First-principles data

1. amorphous InGaZnO4, O atom (bonded to 2 In and 1 Ga; 2.79 Å from the defect) at an O vacancy (charge 0; the missing O was bonded to 1 In, 1 Ga and 1 Zn; nearest metals Ga at 1.7 Å, Zn at 1.8 Å, In at 2.4 Å, Zn at 3.2 Å and In at 3.4 Å): LAK on r²SCAN geometries (remark: such values missed their lab check; a learned potential made the glass) ¹⁷O quadrupolar coupling constant C_Q 4.64 MHz